{"compound": "(CH3)2NNH2* dissociating to CH3N(CH2)NH2* + H* on Ir(111) at 2.5 Me-amd/nm²", "system": "1.61 nm² cell, Me-amd: N,N'-dimethylacetamidinate", "method": "r2SCAN+rVV10//rev-vdW-DF2", "remark": "the same calculation in rev-vdW-DF2 missed its lab check on clean surfaces' barriers; the clean surface's cell may differ in width", "coverage-induced shift of the transition-state energy from its clean-surface value, both relative to the gas phase [eV]": 0.84}
{"compound": "substitutional N on an O site near the amorphous HfO2/amorphous InGa3Zn2O8 interface", "system": "1.9 Å into the amorphous HfO2 from interface 1, at a site bonded to 3 Hf + 1 Zn", "method": "HSE06", "remark": "one site in one model; includes a wider rearrangement of the stack; not converged with the cell's size; this method missed its lab check", "+4/-1 CTL referenced to the VBM of amorphous HfO2 [eV]": 2.24, "depth of the (+4/-1) defect level below the conduction band edge of amorphous HfO2 [eV]": 3.32}
{"compound": "Ru(0001), with a quarter layer of O in hcp hollows (2×2)", "system": "band of the C-C stretch of CH bonded to two C and Pt (mixed with the bend of CH bonded to two C and Pt; the 2nd highest in wavenumber of 4 such; one mode per cell) at the reacting site after the step Pt(MeCp)Me3 → C9H15Pt* + H* (Pt(MeCp)Me3 dissociates at a C-H bond of the ring's methyl), 1.0 nm² cell", "method": "r2SCAN+rVV10", "remark": "such values missed their lab check in r2SCAN+rVV10; the product may have lower forms", "harmonic vibrational wavenumber ν̃ [cm-1]": 1377, "harmonic frequency with H replaced by D [cm-1]": 1321}
{"compound": "amorphous multicomponent oxide with In, Ga and Zn cations in a mole ratio of 10:1:1", "system": "O atom (of a hydroxyl; neighbours In at 2.14 Å (which has 5 O), In at 2.20 Å (6 O); H at 0.977 Å; 0.98 Å from the defect) at interstitial H (charge +1; as a hydroxyl; nearest metals In at 2.6 Å, Ga at 2.7 Å, In at 2.7 Å, In at 3.3 Å and In at 3.4 Å)", "method": "r2SCAN", "remark": "not checked against measurements; a learned potential made the glass; includes a lasting rearrangement of the glass; without the cell's charged background, about 0.2 eV higher per unit of positive charge; with the core hole its sign may differ", "O 1s binding energy shift in the initial-state approximation, relative to the O mean in the pristine film [eV]": 0.71, "defect-induced initial-state shift in the O 1s binding energy of the same atom [eV]": 0.66}
{"compound": "clean (001)-oriented C54 TiSi2 surface", "system": "surface Ti atom (bonded to 8 Si, and to N of the adsorbate; 0.1 Å above the adsorbate-free surface's top heavy atom; one of 2 alike) beside reacted TiCp(NMe2)3 (split into C6H18N3Ti (on Si and Ti) and C5H5 (on Ti)), coverage 0.64 per nm²", "method": "r2SCAN+rVV10", "remark": "the thin slab distorts; the surface is metastable, as it has a lower form; other products may be lower", "shortest Ti–Si bond length [angstrom]": 2.64, "longest Ti–Si bond length [angstrom]": 2.91, "Ti–N bond length to the adsorbate [angstrom]": 2.13}
{"compound": "amorphous multicomponent oxide with In, Ga and Zn cations in a mole ratio of 2:1:2", "system": "O atom (neighbours Ga at 1.87 Å (which has 4 O), In at 2.06 Å (4 O), In at 2.09 Å (5 O)), defect-free, quenched sample 7", "method": "LAK ΔSCF on r2SCAN geometries", "remark": "not checked against measurements; a learned potential made the glass", "EB(O 1s) − ⟨EB(O 1s, defect-free film)⟩ [eV]": 0.34}
{"compound": "baddeleyite-type HfO2", "system": "sulfur atom occupying an oxygen lattice site paired with a sulfur atom occupying an oxygen lattice site, charge +1, spin 1/2, on the O site with 3 Hf at a mean 2.08 Å and the O site with 3 Hf at a mean 2.08 Å, about C1 symmetry", "method": "r2SCAN on HSE06 geometries", "remark": "this charge is never the stable one", "total hafnium spin population [electrons]": 0.09, "total oxygen spin population [electrons]": 0.16, "total sulfur spin population [electrons]": 0.75}
{"compound": "amorphous multicomponent oxide with In, Ga and Zn cations in a mole ratio of 2:3:1", "system": "Ga atom (bonded to 4 O; to 5 O without the defect; 3.86 Å from the defect) at interstitial H (charge -1; as a hydroxyl; nearest metals Ga at 2.3 Å, Ga at 2.3 Å, Ga at 2.7 Å, In at 2.8 Å and In at 2.9 Å)", "method": "r2SCAN", "remark": "such values missed their lab check; a learned potential made the glass; metals trap two of the electrons, and in HSE06 such forms are almost never as stable as charge +1", "⁷¹Ga C_Q [MHz]": 12.2, "EFG asymmetry parameter η": 0.60}
{"compound": "C adatom on Mo(100)", "method": "r2SCAN+rVV10", "remark": "this method missed its lab check on barriers; probably depends on the cell's size; the slab's magnetism may be an artefact", "hopping diffusion barrier E_hop along the lowest-barrier direction [eV]": 1.771, "Ea for hopping along the second-fastest diffusion direction [eV]": 1.788}
{"compound": "low quartz (SiO2)", "system": "carbon atom occupying an oxygen lattice site paired with the copper interstitial, charge +2, spin 1/2, about C1 symmetry, nucleus: Si with 3 O at 1.57 to 1.68 Å and 1 C at 1.84 Å, 1.84 Å from the atom with the most spin", "method": "r2SCAN on HSE06 geometries", "remark": "may be spin-contaminated", "net unpaired spin inside the atomic Voronoi polyhedron [electrons]": 0.014}
{"compound": "initially clean, unterminated 4H-SiC(11-20) after adsorbing 3.7 nm⁻² of O", "system": "reaction H2O(g) → O(surface) + H2(g), 1.07 nm² cell", "method": "rev-vdW-DF2//r2SCAN+rVV10", "remark": "r2SCAN+rVV10 missed its lab check on metals; a lower structure may exist; a rebuilt layer, which a real surface needn't reach", "average reaction energy from zero to this coverage [eV]": -1.61}
{"compound": "amorphous In-Ga-O with In:Ga = 1:1", "system": "In atom (bonded to 5 O at 2.12 to 2.16 Å), defect-free, quenched sample 8", "method": "r2SCAN with semicore states", "remark": "such values missed their lab check, which had only other elements; a learned potential made the glass", "nuclear quadrupole interaction constant C_Q(¹¹⁵In) [MHz]": 316}
{"compound": "orthorhombic IrSi", "space_group": "No. 62", "system": "interstitial iodine diffusion, at rest I takes a site of Si and pushes that atom out, in the fastest direction, along [001]", "method": "r2SCAN + harmonic transition-state theory", "remark": "not checked against measurements; the lowest interstitial has a host atom off its site, which may take a high barrier to reach; the small cell strains the interstitial, raising its energy; the small cell strains the saddle, raising its energy; one saddle of the network is mostly a move of host atoms, with an assumed prefactor; a lower path may have been missed; most of the impurity would be trapped at vacancies, so a measured diffusivity would be lower; reaching this path from the most stable site may cost more", "base-10 logarithm of the diffusivity D (m²/s) at 100 °C": -47.4, "base-10 logarithm of the diffusivity D (m²/s) at 400 °C": -29.4, "base-10 logarithm of the diffusivity D (m²/s) at 800 °C": -21.1, "effective activation energy of diffusivity, −kB d(ln D)/d(1/T), at 400 °C [eV]": 2.98, "log₁₀[D₀/(m² s⁻¹)] at 400 °C": -7.0}
{"compound": "magnesium-doped Hf0.5Zr0.5O2 in the polar Pca2_1 phase, Mg on 6.25% of cation sites with compensating V_O on 3.12% of O sites", "system": "(001) film at +2% biaxial strain, one quasi-random Hf15Zr15Mg2O62 cell, uniform polarization reversal with oxygen crossing the cation planes, through Pbcm", "method": "PBEsol", "remark": "not checked against measurements", "polarisation switching barrier [meV per formula unit]": 153.4, "end-point energy difference of the switching path (final minus initial) at fixed dopant arrangement [meV per formula unit]": 17.8, "switched charge density along c divided by two (Ps) [μC/cm²]": 69.8}
{"compound": "AlH2 + NiCl2 → AlH2Cl + NiCl reaction with all species adsorbed on Al-terminated Ni2Al3(10-11)", "method": "RPBE//rev-vdW-DF2", "activation barrier from reactants adsorbed at infinite separation [eV]": 0.82}
{"compound": "one excess Rh atom in hydrogenated a-Si with 10% H", "system": "charge -1, Fermi level at mid-gap, mean over cells' lowest sites", "method": "PBEsol on r2SCAN geometries", "remark": "not checked against measurements; a learned potential made the glass; the glass settled further in some cells; this method may prefer other sites", "E_sol vs. bulk Rh [eV]": -1.42, "solution energy (atomic Rh reference) [eV]": -8.10}